Calculations on a surface Ti atom (bonded to 5 N, and to F of the adsorbate; 0.1 Å below the adsorbate-free surface's top heavy atom; one of 2 alike) beside intact adsorbed CH2F2 on bare TiN (100) substrate (coverage 0.86 per nm²) with PBEsol ΔSCF on r2SCAN+rVV10 geometries (remark: its lab check passed, but had no case like this; its calibration, in a metal, may not carry over) yield a BE(Ti 2p3/2) relative to the Fermi edge with single-line experimental calibration of 454.82 eV.

With r2SCAN ΔSCF on r2SCAN+rVV10 geometries, we obtain for a surface Ti atom (bonded to 5 O, and to F of the adsorbate; 0.7 Å below the adsorbate-free surface's top heavy atom; one of 2 alike) beside intact adsorbed ClF3 on bare anatase TiO2(101) (coverage 0.86 per nm²) (remark: its lab check passed, but had no case like this; its calibration, in a metal, may not carry over; at best metastable, as a reacted form is lower; less sure for a transition metal in a compound) an EB(Ti 2p3/2) (adsorbate-free surface E_vac = 0, calibrated to one experimental line) of 463.40 eV.